Simulation summary

Cs₆OS₂ in P-3m1, no. 164
functional: r²SCAN
volume: 36.7 Å³ per atom

Cu₂SiS₃ in Cmc2₁, no. 36, -1% biaxial strain in the (001) plane
functional: r²SCAN
energy relative to the unstrained cell: 1.994 meV/atom
mean in-plane stress, positive in tension: -1.850 GPa

NbNi₂Cu in P4/mmm, no. 123, on the lattice of NbIr2Cu
functional: r²SCAN
lowest optical phonon at the zone centre (negative if imaginary): 96.22 cm⁻¹

Sr2GeO4 in Ama2
functional: r²SCAN
remark: without LO-TO splitting
top optical phonon: 748 cm⁻¹